With HSE06, we obtain for a carbon–vacancy defect pair (C_N–v_N) in h-BN (at the measured lattice, charge +1, spin 1/2, about Cs symmetry, nucleus: B with 2 N at 1.40 to 1.41 Å, 2.85 Å from the atom with the most spin) (remark: in a test radical the isotropic part was over 25% off the all-electron value) an isotropic ¹¹B hyperfine coupling a of -3.53 MHz and an axial ¹¹B hyperfine coupling b (A∥ = a + 2b) of 0.62 MHz.